Task: estimate the isotropic Eliashberg theory in r2SCAN result for trigonal Rb-K-Zn-Sn compound RbK7ZnSn in P3m1.
Answer: superconducting temperature by isotropic Eliashberg theory in r2SCAN 0.0 K

Q: What does isotropic Eliashberg theory in r2SCAN give for tetragonal cerium iridium platinum silicide CeIrPt4Si in P4/mmm?
A: The superconducting temperature by isotropic Eliashberg theory in r2SCAN is 0.0 K.

Q: What does isotropic Eliashberg theory in r2SCAN give for orthorhombic Ba-Ni-Pt-Au compound Ba4NiPtAu2 in Pmm2?
A: The superconducting temperature by isotropic Eliashberg theory in r2SCAN is 0.0 K.

Q: What does isotropic Eliashberg theory in r2SCAN give for hexagonal magnesium aluminum boride MgAl2B6 in P6/mmm?
A: The superconducting temperature by isotropic Eliashberg theory in r2SCAN is 0.0 K.

Q: What does isotropic Eliashberg theory in r2SCAN give for rhombohedral palladium hydride PdH in R3m?
A: The superconducting temperature by isotropic Eliashberg theory in r2SCAN is 30.3 K.
In experiments on PdH (Fm-3m), the superconducting temperature is 9 K (approximate, H/Pd about 1).